DFT results

According to transition-state theory on r²SCAN+rVV10, HfCl4 adsorbed on a full inhibitor layer of HCOOH (bound by HCOOH → CHO2* + ½ H2; 7.6 per nm²), less one molecule per cell, on clean (0001) surface of ruthenium (1.57 nm² cell) (remark: not checked against measurements; the inhibitors move aside, over an unknown barrier; with estimated vibrations) has a log10 of the pre-exponential factor for molecular desorption in s⁻¹ at 250 °C of 17.6 and a log10 of the rate constant for non-dissociative desorption in s⁻¹ at 350 °C of 1.0.
According to transition-state theory on r²SCAN+rVV10, H2 adsorbed on a full inhibitor layer of butyl(dimethylamino)dimethylsilane (bound by SiMe2(nBu)(NMe2) → SiC8H20N* + ½ H2; 1.3 per nm²) on clean (111) surface of copper (1.48 nm² cell) (remark: this method missed its lab check on layers' densities and losses) has a log10 of the pre-exponential factor for molecular desorption in s⁻¹ at 250 °C of 12.7, a log10 of the rate constant for non-dissociative desorption in s⁻¹ at 150 °C of 12.6, a log10 of the rate constant for non-dissociative desorption in s⁻¹ at 250 °C of 12.7, a log10 of the rate constant for non-dissociative desorption in s⁻¹ at 350 °C of 12.6 and a log10 of the rate constant for non-dissociative desorption in s⁻¹ at 450 °C of 12.6.